DFT results

CoBeSi2P4 [I-4] was studied in r2SCAN, where its maximum local magnetic moment equals 2.06 μ_B and its volume magnetization μ<sub>0M</sub> equals 0.25 T.
Within optB86b-vdW, stannite CdCu<sub>2</sub>SiTe<sub>4</sub> is found to have a density of 5.74 g cm⁻³ and a ΔE vs. competing phases of 8 meV atom⁻¹. In the lab, it shows a density of 5.86 g/cm³ (stannite, 300 K, X-ray).
Bi<sub>2</sub>S<sub>2</sub>Se [Pnma, No. 62] was studied in G₀W₀@r²SCAN (with r²SCAN's spin-orbit coupling added), where its calculated lowest direct energy gap at the G0W0 level including spin–orbit interaction equals 1.25 eV and its calculated minimum direct gap minus fundamental gap from G0W0 with spin-orbit coupling equals 0.00 eV.
AlInO<sub>3</sub> [P6<sub>3</sub>/mmc, No. 194] was studied in r²SCAN+rVV10, where its atomic volume equals 10.8 Å3/atom.
Within r2SCAN, the (21-31) face of Gd<sub>3</sub>O<sub>6</sub>Y [R-3, No. 148] is found to have a surface formation energy of 1.23 J m⁻².
Within r2SCAN, the (001) face of Ca<sub>2</sub>Ga<sub>3</sub> [Immm, No. 71] is found to have a work function φ of 2.10 eV.
The (10-10) surface of La3CuGeS7 [P63] was studied in r2SCAN, where its ΔE<sub>ads</sub>(H<sub>2</sub>O) at the r²SCAN level equals -1.23 eV.
O<sub>4</sub>S<sub>3</sub>Y<sub>4</sub> [Amm2, No. 38] was studied in HSE06 with spin-orbit coupling where it matters, over all directions, where its electron band mass equals 0.40 m0.